Simulation summary

## grain boundary diffusion of La along the Σ5 (210)[001] symmetric tilt grain boundary in fcc Rh
DFT-PBEsol results
remark: the same calculation in r2SCAN missed its lab check
segregation energy from its most stable site in bulk Rh (negative if bound): -3.31 eV